First-principles data

Crystal & System & Method & Remark & Result \\
\hline
a-SiO2 (4.1 OH/nm²) & reaction O-[C3H9Si]* + Si2Cl6 → O-Si(SiCl3)Cl2* + [C3H9Si]Cl at a full inhibitor layer of (dimethylamino)trimethylsilane (bound by SiMe3(NMe2) + H* → SiC3H9* + C2H7N; 2.8 per nm²), less one molecule per cell,, 1.45 nm² supercell, gas pressure 10 Pa & transition-state theory on ωB97M-V//r2SCAN+rVV10 & not checked against measurements; a higher saddle may lie on the way; one patch of a glass that a learned potential made; the slab has a lower form; with estimated vibrations & log10 of the net rate per site in s⁻¹ at 250 °C, ignoring competing reactions -18.6; log10 of the net rate per site in s⁻¹ at 400 °C, ignoring competing reactions -14.7; log10 of the net rate per site in s⁻¹ at 550 °C, ignoring competing reactions -12.3 \\
*Al(C2H5)3Cl + *ScCl2 → *Al(C2H5)2Cl + *Sc(C2H5)Cl2 on the mixed Al/Sc-terminated Al3Sc(111) surface & - & rev-vdW-DF2 & the saddle is only one stage's, and another may be higher; DFT didn't follow the whole path & TS Al···C distance (bond cleavage) 3.03 Å; C–Sc distance in the transition state, forming bond 2.29 Å; transition-state imaginary-mode wavenumber with immobile slab atoms, sign dropped 53 cm-1; total net Bader charge of the adsorbed species in the TS geometry -0.63 e; ZPVE correction to the forward barrier height -0.03 eV \\
HNEt2 adsorbed on bare Si(100), with buckled dimers (p(2×2)) & non-dissociative adsorption, θ = 0.85 nm⁻² & ωB97M-V//r2SCAN+rVV10 & the same calculation in r2SCAN+rVV10 missed its lab check & binding energy to the surface (negative if bound) -2.20 eV \\
the aqueous conversion of [Sn(SO4)(H2O)3] (distorted seesaw, singlet, ligand bound by 1 sulfuryl O) to [Sn(SO4)(H2O)2] (trigonal pyramidal, singlet, ligand bound by 1 sulfuryl O) & balanced by liquid water; ligand, in any protonation state: sulfate & ωB97M-V/SMD//B3LYP-D4 with no outer waters & not checked against measurements & standard Gibbs free energy change at 25 °C 1.3 kJ mol⁻¹ \\